{"formula": "Ta4CrRu3N4", "sg": "I4mm", "xc": "PET-OMat-S (machine-learned potential)", "incompressibility [GPa]": 274}
{"formula": "TiSiO4", "sg": "Cmmm", "xc": "PBEsol", "incompressibility [GPa]": 256}